Calculated properties

At the r2SCAN+D3(BJ)-ATM level, Ba2MgO2Cl2 [C2/m] shows a mean electron effective mass of 0.41 electron masses.
According to r²SCAN, In2GaAlSb4 [P-4m2] has a mean electron effective mass of 0.03 electron masses.
According to BLYP+U, K2CdGeO4 [I-4] (remark: doubtful: it relaxed to a cell whose proportions differ from the given one's by over 8%) has a mean electron effective mass of 0.42 electron masses.
According to WC, Mg2Cd2STe3 [Cm] has a mean electron effective mass of 0.14 electron masses.
According to GAM, Ga4SeSTe4 [P1] has a mean electron effective mass of 0.18 electron masses.
At the HISS level, Li3CoO4 [Cmmm] (remark: not the ground state; doubtful) shows a mean electron effective mass of 1.39 electron masses.
At the GLLB-SC level, ZnPbSSe [P-6m2] shows a mean electron effective mass of 0.36 electron masses.
According to r²SCAN, Cs2LiIrCl6 [P-3m1] (remark: doubtful) has a mean electron effective mass of 1.74 electron masses.
At the LDA level, CsZnBiBr6 [P312] (remark: doubtful) shows a mean electron effective mass of 0.78 electron masses.
At the GGA-PBEsol level, YPdAs [F-43m] shows a mean electron effective mass of 0.07 electron masses.
According to vdW-DF-cx, LiRhS2 [P-3m1] has a mean electron effective mass of 0.60 electron masses.
According to HSE06+D3(BJ), ordered ZrSe0.75S1.25 [Cm] has a mean electron effective mass of 0.46 electron masses.
According to r²SCAN, Ag2TeF6 [P-31m] (remark: doubtful: it relaxed to a cell whose proportions differ from the given one's by over 8%) has a mean electron effective mass of 0.58 electron masses.
According to vdW-DF3-opt1, H5NI2 [Imm2] has a mean electron effective mass of 0.31 electron masses.
According to r2SCAN+rVV10+SOC, NaLiZnPbSe4 [Pc] has a mean electron effective mass of 0.27 electron masses.
At the r²SCAN level, ordered Mg0.2Cd0.8Se [I-4] shows a mean electron effective mass of 0.13 electron masses.
According to LDA, CaTlSbBr5Cl [P1] (remark: doubtful) has a mean electron effective mass of 0.80 electron masses.
At the GGA-PBEsol level, Cu2SiSeTe2 [Cmc21] (remark: doubtful: the gap is so narrow that the bands may be inverted) shows a mean electron effective mass of 0.39 electron masses.
According to GGA-PBEsol, Li2AgGa3O6 [C2/m] has a mean electron effective mass of 0.49 electron masses.
According to r2SCAN+rVV10, K2PdS2 [Cmc21] has a mean electron effective mass of 0.79 electron masses.
According to r²SCAN, CsBaBr3 [Pnma] has a mean electron effective mass of 0.38 electron masses.
According to HSE, Cd2GeSiSb4 [I-4] has a mean electron effective mass of 0.03 electron masses.
According to GGA-PBEsol, LuSc3O6 [R3] has a mean electron effective mass of 1.88 electron masses.
At the GGA-PBEsol level, Ca2LaNbO6 [I4/m] shows a mean electron effective mass of 0.93 electron masses.
According to r²SCAN, SrVZnF6 [P312] has a mean electron effective mass of 0.57 electron masses.
At the N12 level, CsNaGe2F6 [Pm] shows a mean electron effective mass of 1.26 electron masses.
According to LDA+SOC, Cs2PbCl2At2 [I4/mmm] has a mean electron effective mass of 0.32 electron masses.
At the r²SCAN level, K3GaP2O8 [C2/m] shows a mean electron effective mass of 0.52 electron masses.
At the r²SCAN level, Hg4Mg2SeTe5 [Cm] shows a mean electron effective mass of 0.04 electron masses.
According to GGA-PBEsol, Hg2SiGeP4 [I-4] has a mean electron effective mass of 0.06 electron masses.
According to r²SCAN, Ag4OSe [P4mm] has a mean electron effective mass of 0.20 electron masses.
At the mBJ level, MgPb3S3Se [R3m] shows a mean electron effective mass of 0.34 electron masses.